Simulation summary

At the DFT-r2SCAN level, SrCa2WO6 (space group R3, No. 146) shows a volume of 14 Å^3/atom.
At the r²SCAN+rVV10 level, Tl2MgHfS4 (space group C2/c, No. 15) shows a volume of 23 Å^3/atom.
According to DFT-PBE, Zr2GaB2 (space group P-6m2, No. 187) has a bulk modulus K of 146 GPa.
At the DFT-r2SCAN level, Y4MgSe3S4 (space group Cm, No. 8) shows a heat of formation of -2.2 eV atom⁻¹.
At the r²SCAN+rVV10 level, InRh(BO3)2 (space group R-3, No. 148) shows a ρ of 5.75 g/cc, an energy above the lowest-energy combination of other phases of 15 meV atom⁻¹ and a crystal binding energy relative to isolated atoms of 5.87 eV atom⁻¹.
At the DFT-r2SCAN level, CeReB4 (space group Pbam, No. 55) shows a magnetic moment of 0.0 μB/atom.
According to a study of an altermagnet's splitting in HSE06 (with r²SCAN+rVV10's k-mesh correction), K2OsTaO6 (space group Imma, No. 74) has an average altermagnetic spin splitting (HSE06) of 0.043 eV.
At the r²SCAN+rVV10 level, Hg3Re2O8 (space group P-1, No. 2) (treated as non-magnetic) shows a calculated E_gap of 1.6 eV.
According to DFT-PBE, EuMoO3 (space group Pm-3m) has a calculated E_gap of 0.0 eV.
At the r²SCAN+rVV10 level, Fr2PoSe4 (space group Cmcm, No. 63) shows a magnetic moment of 0.0 μB/atom.
According to rev-vdW-DF2, SiH2F2 (space group P-43m, No. 215) has a heat of formation of -1.6 eV atom⁻¹.
According to DFT-PBE, Sc3Ti(BO3)4 (space group R32) has a volume of 10 Å^3/atom.
According to DFT-r2SCAN, SrTi2OF5 (space group I4mm, No. 107) has a volume of 13 Å^3/atom.
At the DFT-r2SCAN level, GdAlB4 (space group Cmmm, No. 65) shows a modulus of elasticity in shear of 158.9 GPa and an E of 368 GPa.
At the DFT-r2SCAN level, LaTa3 (space group Fm-3m, No. 225) shows a volume of 21 Å^3/atom.
According to DFT-r2SCAN, SrCa5Pb3 (space group Imm2, No. 44) has a heat of formation of -0.7 eV atom⁻¹.
According to DFT-r2SCAN, MgZrPd2 (space group Fm-3m, No. 225) has a ρ of 7.88 g/cc, an energy above the lowest-energy combination of other phases of -2 meV atom⁻¹, a crystal binding energy relative to isolated atoms of 4.60 eV atom⁻¹ and a N(EF) of 0.59 per eV per atom.
According to r²SCAN+rVV10, Na2CaCdSb2 (space group Pmc2_1, No. 26) has a ρ of 4.45 g/cc, an energy above the lowest-energy combination of other phases of -43 meV atom⁻¹ and a crystal binding energy relative to isolated atoms of 2.64 eV atom⁻¹.
At the DFT-PBE level, NbSe2Br2 (space group P-1, No. 2) shows a ρ of 4.40 g/cc, an energy above the lowest-energy combination of other phases of 1 meV atom⁻¹ and a crystal binding energy relative to isolated atoms of 3.78 eV atom⁻¹.
At the the learned potential PET-OMATPES, at its own relaxed structure and not DFT's level, K3Ni8P8 (space group C2/m) shows a volume of the structure optimised with an ML potential alone of 19.83 Å^3/atom, a formation energy E_f from a purely MLIP-based relaxation of -0.529 eV atom⁻¹ and a MLIP E_hull (MLIP-relaxed structure) of 46 meV atom⁻¹.
At the r²SCAN+rVV10 level, Ba2BiAt (space group P6_3/mmc, No. 194) shows a heat of formation of -1.5 eV atom⁻¹.
According to DFT-r2SCAN, TlCu2VO4 (space group P-42_1c, No. 114) has a calculated lowest direct bandgap of 2.18 eV.
According to DFT-PBE, AgI2 (space group P-6m2, No. 187) has a heat of formation of -0.1 eV atom⁻¹.
At the DFT-r2SCAN level, Bi2ThO3Se2 (space group P4/nmm, No. 129) shows a ρ of 8.59 g/cc and a crystal binding energy relative to isolated atoms of 4.99 eV atom⁻¹.